Computed values

Calculations on a hexagonal TiPdGe(11-20) slab (P-6m2) (6.4 Å film) with DFT (LDA) yield a work function of 4.64 eV.

Calculations on orthorhombic Mo<sub>4</sub>C<sub>3</sub>Si (Pmm2) with HISS yield a density of states within about 0.4 eV of the Fermi level of 0.250 states/eV per atom.

Calculations on Zn substituting for In (ZnIn) in orthorhombic AgInTe<sub>2</sub> (Pna2<sub>1</sub>) (1 in 8) with DFT-HSE06 (remark: doubtful: it includes the strain energy of another functional's geometry) yield a substitution energy of 0.73 eV.

Calculations on YAg2In (Fm-3m) with r2SCAN+rVV10 yield a density of states within about 0.2 eV of the Fermi level of 0.319 states/eV per atom and a mean Fermi velocity of 7.718 10⁵ m/s.